formula & case & theory & remark & result \\
\hline
amorphous gallium zinc oxide with an atomic Ga:Zn ratio of 1:2 & O atom (bonded to 1 Ga and 2 Zn; 2.92 Å from the defect) at interstitial H (charge -1; as H on metal; nearest metals Zn at 1.7 Å, Ga at 1.8 Å, Ga at 2.7 Å, Zn at 2.8 Å and Zn at 3.0 Å) & HSE06 on r2SCAN geometries & such values missed their lab check; a learned potential made the glass; usually not the lowest form at this charge; includes a lasting rearrangement of the glass & quadrupole coupling C_Q of ¹⁷O 4.19 MHz \\
In-Ga-Zn oxide (amorphous, 5:1:6 metal atomic ratio) & O atom (bonded to 3 In and 1 Zn at 2.15 to 2.33 Å), no defects, quench #5 & r²SCAN & such values missed their lab check; a learned potential made the glass & quadrupole coupling C_Q of ¹⁷O 3.52 MHz; field-gradient asymmetry η 0.13 \\
In-Ga-Zn oxide (amorphous, 3:2:1 metal atomic ratio) & O atom (bonded to 2 In and 2 Ga; 3.71 Å from the defect) at an O vacancy holding two H (charge 0; as two H on metals; the missing O was bonded to 2 In and 1 Ga; nearest metals Ga at 2.0 Å, In at 2.0 Å, In at 2.2 Å, Ga at 3.2 Å and Ga at 3.4 Å) & r²SCAN & such values missed their lab check; a learned potential made the glass & quadrupole coupling C_Q of ¹⁷O -2.07 MHz; field-gradient asymmetry η 0.58 \\
amorphous In-Zn oxide (In:Zn = 1:2) & O atom (bonded to 2 In and 2 Zn; 3.92 Å from the defect) at an O vacancy holding two H (charge +2; as one H on metal and a hydroxyl; the missing O was bonded to 1 In and 3 Zn; nearest metals Zn at 1.9 Å, Zn at 2.0 Å, In at 2.2 Å, Zn at 2.2 Å and Zn at 2.8 Å) & LAK on r2SCAN geometries & such values missed their lab check; a learned potential made the glass & quadrupole coupling C_Q of ¹⁷O 0.89 MHz \\
amorphous form of Ga2O3 & O atom (bonded to 3 Ga at 1.83 to 2.08 Å), no defects, quench #8 & HSE06 on r2SCAN geometries & such values missed their lab check; a learned potential made the glass; the sign means little, as η is near 1 & quadrupole coupling C_Q of ¹⁷O -5.42 MHz \\
amorphous In-Ga-Zn oxide (In:Ga:Zn = 2:3:1) & O atom (bonded to 1 In, 1 Ga and 1 Zn; to 1 In, 2 Ga and 1 Zn without the defect; 3.37 Å from the defect) at an O vacancy holding one H (charge +1; as H on metal; the missing O was bonded to 2 In and 2 Ga; nearest metals Ga at 1.9 Å, Ga at 2.2 Å, In at 2.4 Å, In at 2.4 Å and Zn at 3.5 Å) & LAK on r2SCAN geometries & such values missed their lab check; a learned potential made the glass & quadrupole coupling C_Q of ¹⁷O -3.68 MHz \\
amorphous In-Ga-Zn oxide (In:Ga:Zn = 1:2:1) & O atom (bonded to 3 In and 1 Zn; 3.49 Å from the defect) at interstitial H (charge -1; as a hydroxyl; nearest metals Ga at 2.5 Å, In at 2.7 Å, In at 3.0 Å, Ga at 3.1 Å and Zn at 3.1 Å) & LAK on r2SCAN geometries & such values missed their lab check; a learned potential made the glass; it may ionize in a larger cell; metals trap two of the electrons, and in HSE06 such forms are almost never as stable as charge +1 & quadrupole coupling C_Q of ¹⁷O 1.39 MHz \\
In-Ga-Zn oxide (amorphous, 2:1:2 metal atomic ratio) & O atom (bonded to 2 In, 1 Ga and 1 Zn; 3.81 Å from the defect) at interstitial H (charge -1; as a hydroxyl; nearest metals In at 2.7 Å, Zn at 2.7 Å, Zn at 2.7 Å, Ga at 2.9 Å and Zn at 3.0 Å) & HSE06 on r2SCAN geometries & such values missed their lab check; a learned potential made the glass; metals trap two of the electrons, and in HSE06 such forms are almost never as stable as charge +1; includes a lasting rearrangement of the glass & quadrupole coupling C_Q of ¹⁷O -2.33 MHz \\